Simulation summary

interface model of orthorhombic Hf0.5Zr0.5O2(100) on a-SiO2, Hf atom (bonded to 6 O at 1.97 to 2.70 Å and 1 N at 2.05 Å; bonded to the added N; 1.3 Å into the orthorhombic Hf0.5Zr0.5O2 from the interface) at an O vacancy with added N (charge -1; 0.3 Å into the orthorhombic Hf0.5Zr0.5O2 from the interface) in a stack by PBEsol ΔSCF on HSE06 geometries (remark: atoms' shifts narrowly missed their lab check; one small model of the interface; the alloy is an ordered stand-in; the frozen core made Hf's shifts 21% too large in test molecules) => defect-induced shift in the Hf 4f binding energy of the same atom -0.71 eV, initial-state contribution to the Hf 4f core-level shift relative to the same atom without the defect -0.63 eV, final-state (screening) contribution to the Hf 4f binding energy shift relative to the same atom in the defect-free structure -0.08 eV
monoclinic HfO2, vacancy–La defect pair (V_O–La_Hf), charge -1, on the O site with 3 Hf at 2.04 to 2.14 Å, atom: Hf with 6 O at 2.08 to 2.34 Å, 2.0 Å from the defect by PBEsol ΔSCF on r2SCAN geometries (remark: such values missed their lab check, which had only other elements; the frozen core may make Hf's shifts 10 to 20% too large) => Hf 4f core-level shift (CLS) referenced to the ideal bulk crystal -0.68 eV
m-HfO2(001) on a-SiO2, Hf atom (bonded to 5 O at 1.98 to 2.26 Å and 1 Hf at 3.23 Å; 1.8 Å from the defect's centre; 1.6 Å into the monoclinic HfO2 from the interface) at an O vacancy (charge 0; 0.8 Å into the monoclinic HfO2 from the interface) in a stack by r2SCAN ΔSCF on HSE06 geometries (remark: atoms' shifts narrowly missed their lab check; one small model of the interface; the frozen core made Hf's shifts 21% too large in test molecules) => Hf 4f binding energy shift with respect to the average peak position within the monoclinic HfO2 without the defect -0.44 eV
Si(001)/SiO2/Hf0.5Zr0.5O2 stack, Hf atom (bonded to 6 O at 1.97 to 2.41 Å; 4.3 Å from the defect's centre; 0.7 Å into the amorphous SiO2 from the SiO2/Hf0.5Zr0.5O2 interface nearest the channel's lower face) at interstitial H (charge +1; 2.8 Å into the amorphous SiO2 from the SiO2/Hf0.5Zr0.5O2 interface nearest the channel's lower face) in a stack by PBEsol ΔSCF on HSE06 geometries (remark: atoms' shifts narrowly missed their lab check; one small model of the interface; without the defect, a final state kept from drawing electrons into an empty level; a final state kept from drawing electrons into an empty level; the frozen core made Hf's shifts 21% too large in test molecules) => defect-induced shift in the Hf 4f binding energy of the same atom 0.31 eV, initial-state contribution to the Hf 4f core-level shift relative to the same atom without the defect 0.33 eV, final-state (screening) contribution to the Hf 4f binding energy shift relative to the same atom in the defect-free structure -0.02 eV
m-phase HfO2(001) contacted on both sides by Ti3AlC(001), Hf atom (bonded to 5 O at 1.97 to 2.30 Å and 1 B at 2.58 Å; bonded to the added B; 2.6 Å into the monoclinic HfO2(001) from the electrode's outer plane) at interstitial B (0.6 Å outside the electrode's outer plane) in a stack by LAK ΔSCF on r2SCAN geometries (remark: atoms' shifts narrowly missed their lab check; one small model of the interface; the stack's own moments are left out; without the defect, a final state screened by an electron from the metal, up to 1 eV under the poorly screened one; a final state screened by an electron from the metal, up to 1 eV under the poorly screened one; the frozen core made Hf's shifts 21% too large in test molecules) => defect-induced shift in the Hf 4f binding energy of the same atom 0.18 eV
Si(110)/SiO2/HfO2 stack, Hf atom (bonded to 5 O at 2.00 to 2.18 Å and 1 H at 2.04 Å; bonded to the added H; 4.0 Å into the amorphous HfO2 from the SiO2/HfO2 interface nearest the channel's lower face) at interstitial H (charge -1; 3.7 Å into the amorphous HfO2 from the SiO2/HfO2 interface nearest the channel's lower face) in a stack by HSE06 ΔSCF (remark: atoms' shifts narrowly missed their lab check; one small model of the interface; includes a wider rearrangement of the stack; without the defect, a final state kept from drawing electrons into an empty level; a final state kept from drawing electrons into an empty level; the frozen core made Hf's shifts 21% too large in test molecules) => defect-induced shift in the Hf 4f binding energy of the same atom 0.10 eV
non-crystalline HfO2 on top of a single WS2 monolayer, Hf atom (bonded to 6 O at 1.95 to 2.68 Å; 2.5 Å from the defect's centre; 2.5 Å into the amorphous HfO2 from the interface) at an O vacancy (charge +2; 1.1 Å into the amorphous HfO2 from the interface) in a stack by PBEsol ΔSCF on HSE06+D3(BJ) geometries (remark: atoms' shifts narrowly missed their lab check; one small model of the interface; atoms move off their sites; the defect has rebonded away from its first site; the frozen core made Hf's shifts 21% too large in test molecules) => defect-induced shift in the Hf 4f binding energy of the same atom 0.84 eV, initial-state contribution to the Hf 4f core-level shift relative to the same atom without the defect 0.89 eV, final-state (screening) contribution to the Hf 4f binding energy shift relative to the same atom in the defect-free structure -0.05 eV
α-Al2O3 [R-3c], vacancy–Hf defect pair (V_Al–Hf_Al), charge -2, atom: Hf with 6 O at 1.89 to 2.24 Å, part of the defect by PBEsol ΔSCF on r2SCAN geometries (remark: such values missed their lab check, which had only other elements; the frozen core may make Hf's shifts 10 to 20% too large) => Hf 4f XPS chemical shift vs. Hf on the Al site (q = +1) -1.15 eV